Simulation summary

gas-phase reaction CaBr2 → CaBr + Br by a collision-limit estimate on ωB97M-V//PBE0-D3(BJ) (remark: not checked against measurements) → log10 of an upper bound on the high-pressure rate constant in s⁻¹ (200 °C) -30.7, log10 of an upper bound on the high-pressure rate constant in s⁻¹ (300 °C) -22.5, log10 of an upper bound on the high-pressure rate constant in s⁻¹ (400 °C) -16.7
tetragonal (P42/nmc) phase of HfO2 doped with Y on 6.25% of cation sites, with 1.56% of the O sites vacant for charge compensation, coherent with the (001) plane of the polar phase at 0% biaxial strain, in its own most stable orientation, one SQS supercell (Hf30Y2O63) by r²SCAN+rVV10 (remark: the tetragonal cell is distorted, and is tetragonal only on average) → effective coordination number of Y 7.2, mean bond length of Y 2.308 Å, effective coordination number of Hf 6.5, mean bond length of Hf 2.127 Å, effective coordination number of O 3.3, mean bond length of O 2.136 Å
the reaction TaI5* + AlCl2* → TaI4* + AlCl2I* on Al-terminated Al3Ta(110) by r²SCAN+rVV10//rev-vdW-DF2 (remark: the same calculation in rev-vdW-DF2 missed its lab check; a lower minimum lies just before the saddle; the top lies below the separated reactants or products) → activation barrier from the separately adsorbed reactants -0.11 eV
wurtzite GaN (space group P63mc), lanthanum substituting for gallium (LaGa), defect charge q = 0, n_def = 1 × 10^20 cm^-3, orientation-averaged by r²SCAN + T-matrix and Boltzmann transport (remark: this method missed its lab check) → reduction of the lattice thermal conductivity at 300 K 62 %, added thermal resistivity at 300 K 6.8 m K/kW
gaseous GeH3(vinyl), name: vinylgermane by ωB97M-V without VV10//ωB97X-D3(BJ) (remark: not checked against measurements) → mean static electronic polarizability 8.70 Å³
gas-phase reaction SnH3(nPr) → SnH2 + C3H8 by r²SCAN-D4//PBE0-D3(BJ) (remark: not checked against measurements) → reaction enthalpy at 298 K 59.5 kJ/mol
W(110), with half a layer of O in threefold hollows (2×1), reaction H2 → H* + H* (with one H going to the surface's O), 1.13 nm² cell by r²SCAN+rVV10 → length of the new H-O bond in the product 0.96 Å
(010)-oriented YF3 surface, reaction Y* + 3 F* + 3 SiCl4(g) → Y vacancy + YCl3(g) + 3 SiFCl3(g) at a top Y atom (originally bonded to 8 F), simulation cell with a 1.66 nm² cross-section parallel to the surface by r²SCAN+rVV10 (remark: this method missed its lab check on which materials etch) → overall reaction energy per atom removed 5.05 eV
amorphous SiO2 with 4.1 OH per nm², carrying the product of O-H* + RuCpEt(CO)2 → O-Ru(C5H5)(CO)2* + C2H6, reaction Ru(C5H5)(CO)2* + H2 → RuH(CO)2* + CpH, 1.45 nm² supercell, gas pressure 10 Pa by transition-state theory on rev-vdW-DF2//r²SCAN+rVV10 (remark: not checked against measurements; one patch of a glass that a learned potential made; the precursor's own reaction is doubtful; the slab has a lower form; with estimated vibrations) → log10 of the rate constant of the reaction from the adsorbed state in s⁻¹ (250 °C) -5.5
P21/c monoclinic phase of Hf0.5Zr0.5O2 with Ba dopants at 6.25% of cation sites and charge-neutralizing O vacancies at 3.12% of sites, coherent with the (111) plane of the polar phase at -2% biaxial strain, in its own most stable orientation, one SQS supercell (Hf15Zr15Ba2O62) by r²SCAN+rVV10 → effective coordination number of O 3.2, mean bond length of O 2.121 Å
amorphous HfO2 surface with an OH density of 6.7 nm⁻², methylsilane adsorbed, 1.19 nm² supercell, gas pressure 10 Pa by transition-state theory on HSE06-D3(BJ)//r²SCAN+rVV10 (remark: not checked against measurements; one patch of a glass that a learned potential made) → log10 of the equilibrium fractional coverage by the intact molecule, ignoring reactions (250 °C) -5.1
AlAs (space group F-43m), Mg on Al's site at the intrinsic stacking fault on (111), charge -1 by DFT-r2SCAN → Bader charge of Mg (on the site nearest the fault plane) 1.60 e, distance from Mg to its nearest atom (on the site nearest the fault plane) 2.56 Å, Bader charge of Mg (far from the fault) 1.60 e, distance from Mg to its nearest atom (far from the fault) 2.552 Å
substitution of H2O in [TiCl2(H2O)4]²⁺ by Cl⁻ to give [TiCl3(H2O)3]⁺ in water by ωB97M-V/SMD//B3LYP-D4 with 12 explicit outer waters plus a DLPNO-CCSD(T) correction found without them (remark: the same calculation in ωB97M-V/SMD missed its lab check; the method's mean absolute error on like measurements is 2.3 log units) → log10 of the binding constant at 25 °C 3.8
isolated Na⁰–V⁰ atom pair, collision treated classically, repulsive wall only, lowest state found, as a function of relative translational energy by scalar-relativistic PBE0 (remark: not checked against measurements) → momentum-transfer cross section (at 100 eV) 2.85 Å², momentum-transfer cross section (at 300 eV) 1.49 Å², momentum-transfer cross section (at 1000 eV) 0.689 Å², momentum-transfer cross section (at 3000 eV) 0.306 Å²
reduced-density amorphous InGaZnO4 (ρ = 5.53 g cm⁻³), O atom (bonded to 2 In, 1 Ga and 1 Zn at 1.90 to 2.26 Å), undefected host, quenched structure no. 7 by r²SCAN with semicore states (remark: such values missed their lab check; a learned potential made the glass) → quadrupole coupling C_Q of ¹⁷O 3.54 MHz
gas-phase reaction Y(NEtMe)3 → YH(NEtMe)2 + MeN=CHMe by PBE0-D3(BJ) (remark: not checked against measurements) → reaction enthalpy at 298 K 180.5 kJ/mol, reaction entropy at 298 K and 1 bar 195 J/(mol K)
bulk SiGe (F-43m) in which 3.12% of the germanium sites are occupied by thallium (impurity density 7.3×10²⁰ cm⁻³), ordered alloy, periodic dopants in charge state q = 0, undoped lattice parameters from r2SCAN, w/o SOC by HSE06 on r²SCAN geometries (remark: this method missed its lab check) → optical effective mass of the holes 0.325 m_e, unscreened plasma energy 1.76 eV
cyclo[CH(SiCl3)CHCHCHCH]* → Cp* + SiCl3* on Ni-terminated δ-Ni2Si(100) (* = adsorbed, axes b < a < c) by harmonic transition-state theory on r²SCAN+rVV10//rev-vdW-DF2 (remark: the same calculation in rev-vdW-DF2 missed its lab check on barriers) → log10 of the forward rate constant in s⁻¹ (200 °C) -0.6, log10 of the forward rate constant in s⁻¹ (300 °C) 2.0, log10 of the forward rate constant in s⁻¹ (400 °C) 3.8, log10 of the backward rate constant in s⁻¹ (300 °C, per site at unit coverages) -6.0, log10 of the reaction probability per collision from the gas (300 °C) 0.0
the gas-phase dissociation GaH(OMe) → Ga(OMe) + H by CCSD(T)//ωB97X-D3(BJ) (remark: not checked against measurements) → bond dissociation energy at 0 K 1.02 eV
unimolecular decomposition of BH2I(g) to BHI(g) and H(g) by B2GP-PLYP-D3(BJ)//ωB97X-D3(BJ) (remark: not checked against measurements) → bond dissociation energy at 0 K 4.34 eV
amorphous Al2O3 surface with an OH density of 7.2 nm⁻², tetrakis(dimethylamido)hafnium adsorbed on a full inhibitor layer of acetic acid (bound by AcOH + OH* → C2H3O2* + H2O; 5.4 per nm²), cell footprint 1.11 nm² by r²SCAN+rVV10 (remark: not checked against measurements; one patch of a glass that a learned potential made; the reference layer relaxed to a lower form; the slab has a lower form) → molecular adsorption energy (negative if bound) -1.01 eV
gaseous B(OEt)3, name: triethoxyborane (TEB) by binary-encounter-Bethe (BEB) theory on Hartree-Fock orbitals with an ωB97M-V threshold (remark: not checked against measurements) → peak total electron-impact ionization cross section 21.7 Å², electron energy at the peak of the ionization cross section 84 eV
SiClF2(a) → SiF2(a) + Cl(a) on the Si-terminated (112) face of the tetragonal polymorph of MoSi2 by harmonic transition-state theory on optB88-vdW//rev-vdW-DF2 (remark: the same calculation in rev-vdW-DF2 missed its lab check on barriers; the saddle has no imaginary mode on a rigid slab) → log10 of the forward rate constant in s⁻¹ (200 °C) 8.9, log10 of the forward rate constant in s⁻¹ (300 °C) 9.4, log10 of the forward rate constant in s⁻¹ (400 °C) 9.8, log10 of the backward rate constant in s⁻¹ (300 °C, per site at unit coverages) 8.5
wurtzite CoO(0001) with 5.7 bridging OH per nm² (a model of cobalt's native oxide), reaction HfCp(OMe)3 → Hf(C5H5)(OMe)2* + OMe* (HfCp(OMe)3 = (cyclopentadienyl)trimethoxohafnium), 1.40 nm² cell by r²SCAN+rVV10 (remark: this method missed its lab check on barriers; includes a rearrangement of the surface; other bonds change too; the saddle may be that of another motion) → activation barrier (from the adsorbed state) 0.50 eV
HF adsorbed on Al/Ni-terminated NiAl(110) by r²SCAN+rVV10//rev-vdW-DF2 (remark: the same calculation in rev-vdW-DF2 missed its lab check on binding energies) → harmonic free energy of adsorption at 10 Pa (200 °C) 0.66 eV, harmonic free energy of adsorption at 10 Pa (300 °C) 0.85 eV, harmonic free energy of adsorption at 10 Pa (400 °C) 1.03 eV
I_Rh in Rh(111) (site depth 4.3 Å) by RPBE on rescaled rev-vdW-DF2 geometries (remark: the same calculation in rev-vdW-DF2 missed its lab check on pure metals) → substitution energy (I taken from gaseous HI minus ½ H2, Rh returned to solid Rh) 2.81 eV
H-terminated Si(100)-(2×1), one H per surface dimer atom, reaction MoO2Br2 → MoO2Br* + Br* (opening one of the surface's Si-Si bonds), cell footprint 1.18 nm² by HSE06-D3(BJ)//r²SCAN+rVV10 (remark: not checked against measurements) → reaction energy (from the separated reactants to the adsorbed products) -0.21 eV
titanium atom replacing tungsten next to a missing sulfur atom in a free-standing 2H-WS2 monolayer by DFT-HSE06 → most stable charge with Fermi level in mid gap -1 e, highest stable charge 0.00 e, lowest stable charge -2 e
amorphous In-Ga-Zn-O (In:Ga:Zn = 4:1:1), In atom (with a share of the trapped electrons; neighbours O at 2.13, 2.18 and 2.21 Å; nearest metal In at 2.74 Å; 2.69 Å from the defect) at interstitial H (charge -1; as a hydroxyl; nearest metals Ga at 2.5 Å, In at 2.6 Å, In at 2.7 Å, Ga at 2.8 Å and In at 3.1 Å) by DFT-r2SCAN (remark: a learned potential made the glass; metals trap two of the electrons, and in HSE06 such forms are almost never as stable as charge +1; includes a lasting rearrangement of the glass) → gain of s electrons in the atom's sphere (relative to the same atom without the defect) 0.17
the aqueous cleavage of the Si-Si bond of SiH(OH)2-SiH3 (a cluster model of silicon) by HF2⁻, 3 further explicit waters, etchant at 1 mol/L, associative path by PBE0-D3(BJ)/SMD//B3LYP-D4 (remark: this method missed its lab check; the change with temperature is unreliable) → log10 of the Eyring rate per bond in s⁻¹ (80 °C, 1 mol/L of etchant) 2.9
HfZrO4 (space group Pc), F on O's site, polar orthorhombic phase, Hf and Zr in alternate (001) planes, charge 0, spin 1/2, on the O site with 1 Hf and 2 Zr at a mean 2.11 Å, about C1 symmetry, nucleus: Zr with 6 O at 2.11 to 2.39 Å and 1 F at 2.20 Å, with the most spin by r²SCAN on HSE06 geometries → net spin on the atom (in its Voronoi cell) 0.417 electrons
unimolecular gas-phase decomposition of BCl3(OH2) to BCl3 + H2O by r²SCAN-D4//ωB97X-D3(BJ) (remark: not checked against measurements) → bond dissociation energy at 0 K 0.21 eV